formula; space group; system; theory; remark; largest atomic spin magnetic moment [μ_B]
N4TiV2Zr; R3m; Ni on the vanadium site (Ni_V) (site 1 of 4), 25% Ni; HSE06; -; 1.604
F2HLi; R-3m; S on the F site (S_F), 1 in 16; PBEsol; doubtful: two programs disagree under PBEsol; 0.165
matlockite-type ClGdO; -; -; MS1; -; 6.822
O4TiV; -; (110)-oriented film, about 14 Å thick ({112} on the underlying tetragonal axes), with Se for the outermost O; PBEsol; -; 0.969